{"formula": "gaseous MgEt2", "case": "name: diethylmagnesium", "xc": "PBE0-D3(BJ)//ωB97X-D3(BJ)", "remark": "not checked against measurements", "first vertical ionization energy [eV]": 7.71, "adiabatic ionization energy (AIE) [eV]": 7.27, "AEA [eV]": 0.23, "VDE of the anion [eV]": 0.64}
{"formula": "gaseous ZnEt(NMe2)", "case": "name: (dimethylamido)(ethyl)zinc", "xc": "r2SCAN-D4//ωB97X-D3(BJ)", "remark": "not checked against measurements", "first vertical ionization energy [eV]": 7.27}
{"formula": "gaseous [LiF]2", "case": "name: lithium fluoride dimer", "xc": "CCSD(T)//ωB97X-D3(BJ)", "remark": "not checked against measurements", "first vertical ionization energy [eV]": 12.52, "adiabatic ionization energy (AIE) [eV]": 10.72}
{"formula": "gaseous IrF2(OH)", "case": "name: difluoro(hydroxo)iridium", "xc": "CCSD(T)//ωB97X-D3(BJ)", "remark": "not checked against measurements", "first vertical ionization energy [eV]": 10.50, "adiabatic ionization energy (AIE) [eV]": 9.82, "VEA [eV]": 2.19, "AEA [eV]": 2.64, "VDE of the anion [eV]": 3.02}
{"formula": "gaseous CoMe", "case": "name: methylcobalt", "xc": "CCSD(T)//ωB97X-D3(BJ)", "remark": "not checked against measurements; spin-contaminated", "first vertical ionization energy [eV]": 7.51, "adiabatic ionization energy (AIE) [eV]": 7.49, "VEA [eV]": 0.63}
{"formula": "gaseous GeH2(SMe2)", "case": "name: (dimethyl sulfide)dihydridogermanium", "xc": "ωB97M-V//ωB97X-D3(BJ)", "remark": "not checked against measurements", "first vertical ionization energy [eV]": 7.87, "adiabatic ionization energy (AIE) [eV]": 7.24, "EA_ad (anion is a loosely bound fragment complex) [eV]": 0.37, "vertical detachment energy of the anion (weakly bound fragments) [eV]": 1.30}
{"formula": "gaseous BrF3", "case": "name: bromine trifluoride", "xc": "B2GP-PLYP-D3(BJ)//ωB97X-D3(BJ)", "remark": "not checked against measurements", "first vertical ionization energy [eV]": 12.17, "adiabatic ionization energy (AIE) [eV]": 12.07, "VEA [eV]": 1.50, "AEA [eV]": 3.29, "VDE of the anion [eV]": 5.18}
{"formula": "gaseous SiH3(NMe2)", "case": "name: (dimethylamino)silane", "xc": "ωB97M-V//ωB97X-D3(BJ)", "remark": "not checked against measurements", "first vertical ionization energy [eV]": 8.55, "adiabatic ionization energy (AIE) [eV]": 8.07}
{"formula": "gaseous Nb(NtBu)Cl", "case": "name: (tert-butylimido)chloroniobium", "xc": "B2GP-PLYP-D3(BJ)//ωB97X-D3(BJ)", "remark": "not checked against measurements", "first vertical ionization energy [eV]": 6.94, "adiabatic ionization energy (AIE) [eV]": 6.69, "VEA [eV]": 0.93}
{"formula": "gaseous Zn(NCO)", "case": "name: (isocyanato)zinc", "xc": "B2GP-PLYP-D3(BJ)//ωB97X-D3(BJ)", "remark": "not checked against measurements", "first vertical ionization energy [eV]": 9.18, "adiabatic ionization energy (AIE) [eV]": 8.91, "VEA [eV]": 1.92, "AEA [eV]": 2.21, "VDE of the anion [eV]": 2.72}
{"formula": "gaseous IrO2H", "case": "name: hydridodioxoiridium", "xc": "B2GP-PLYP-D3(BJ)//ωB97X-D3(BJ)", "remark": "not checked against measurements", "first vertical ionization energy [eV]": 10.77, "adiabatic ionization energy (AIE) [eV]": 10.90, "VEA [eV]": 1.14, "AEA [eV]": 1.66, "VDE of the anion [eV]": 1.78}
{"formula": "gaseous PClBr2", "case": "name: dibromochlorophosphine", "xc": "B2GP-PLYP-D3(BJ)//ωB97X-D3(BJ)", "first vertical ionization energy [eV]": 9.93}